First-principles data

When a (101)-oriented Mn2Co4Ga2C surface [I4/mmm, no. 139] (4.2 Å slab) is calculated with HSE06, the magnetic moment is 1.54 μB/atom.
We ran HSE03 on the (11-20) surface of TlAsTe2 [R3m] (8.3 Å film) and found that its conduction band minimum below the vacuum level is 3.62 eV.
We ran HSE06 on a (11-20)-oriented Rb4BeP2 surface [R-3m, no. 166] (11.5 Å slab) and found that its conduction band minimum below the vacuum level is 1.63 eV.
When a (100)-oriented Ti2PtSi2 surface [P4/mbm, no. 127] (12.4 Å slab) is calculated with r2SCAN, the γ_surf is 2.11 J m⁻².
When Ga4Al2AsSb5 [P1, no. 1] is calculated with TM, the calculated energy gap between occupied and unoccupied states is 0.142 eV.
When a (100)-oriented PdCuGa surface [I4mm, no. 107] (6.2 Å slab) is calculated with WC, the WF is 4.33 eV.
When a neutral Sn vacancy (site 2 of 3) in Ba2Au3Sn4As [P-4m2] (30-atom cell) is calculated with PBEsol, the density of states within about 0.4 eV of the Fermi energy is 0.407 states/eV per atom.
When a (110)-oriented Zr3GeO surface [Cmcm, no. 63] (13.4 Å slab) is calculated with r2SCAN+D3(BJ), the γ_surf is 2.25 J m⁻².
We ran PBEsol on HfNiRu5Zn [Amm2, no. 38] and found that its V/N is 13.8 A^3/atom.
When MgTl2SiSe4 [I-42m, no. 121] is calculated with r2SCAN, the incompressibility is 30 GPa.
We ran PET-OMat-S (machine-learned potential) on the neutral Al self-interstitial in Ga4Al3As7 [R3, no. 146] (42-atom supercell, referenced to the pure elements) and found that its formation energy is 2.81 eV.
We ran r2SCAN on nickel(II) stannate (NiSnO3) [R-3, no. 148] and found that its a-axis length is 5.258 Å, its lattice parameter c is 13.94 Å, its density is 6.728 g cm⁻³, its average nearest-neighbour interatomic distance is 2.040 Å and its shortest interatomic distance d_min is 2.036 Å.
When Hf substituting for Zr (site 2 of 2) in Zr4TiN5 [R-3m] (25% Hf) is calculated with PBEsol+DMFT, the highest long-lived on-site d-electron moment in the paramagnetic (PM) phase is 0.113 Bohr magnetons and the max. instantaneous d moment is 1.423 Bohr magnetons.
We ran r2SCAN on a (110)-oriented PdNiZnIn surface [F-43m, no. 216] (8.7 Å slab) and found that its density of states within about 0.2 eV of the Fermi energy is 0.488 states/eV per atom.
When a sheet of Zn2In2S5 [R3m] (1 layer) is calculated with BEEF-vdW, the enthalpy of formation is -0.61 eV atom⁻¹.
When a (100)-oriented PdZrSb2 surface [P4/nmm, no. 129] (6.3 Å slab) is calculated with HSE12s+SOC (remark: doubtful: it includes the strain energy of another functional's geometry), the γ_surf is 1.09 J m⁻².
When CaMg2Cu2 [Cmc21] is calculated with r2SCAN, the a-axis length is 4.204 Å, the cell length b is 18.07 Å, the lattice parameter c is 5.425 Å, the density is 3.479 g cm⁻³, the average nearest-neighbour interatomic distance is 2.668 Å and the shortest interatomic distance d_min is 2.555 Å.
We ran PBEsol on P substituting for C (next to 6 V) in NbVC [P3m1] (1 in 12) and found that its substitution energy is 0.75 eV.
When Bi substituting for Te (next to 6 Li and 3 Na) in NaLiTe [P-62m] (5.56% Bi) is calculated with r2SCAN, the total spin magnetic moment of the cell is 1 Bohr magnetons and the maximum local spin moment is 0.335 Bohr magnetons.
When a (110)-oriented Ti4Fe5Al surface [P4/mmm, no. 123] (8.2 Å slab) is calculated with PBEsol, the γ_surf is 2.82 J m⁻².
We ran PBEsol on the (010) surface of Nb3WMo2 [Cm] (4.8 Å film) and found that its WF is 3.84 eV.
When a neutral Li-on-Ca antisite in LiCaCl3 [R3c] (40-atom cell) is calculated with r2SCAN+rVV10 (remark: doubtful: the moment doesn't fit the electron count, so bands are partly filled on this k-mesh), the total spin magnetic moment of the cell is 0.828 Bohr magnetons and the maximum local spin moment is 0.091 Bohr magnetons.
We ran LDA on BaPdGa [P63/mmc] and found that its density of states within about 0.4 eV of the Fermi energy is 0.743 states/eV per atom.
We ran PBEsol on substitutional Bi on the Au site in Ca2AuN [Cmcm, no. 63] (25% Bi doping) (remark: doubtful: the moment doesn't fit the electron count, so bands are partly filled on this k-mesh) and found that its total spin magnetic moment of the cell is 0.677 Bohr magnetons and its maximum local spin moment is 0.082 Bohr magnetons.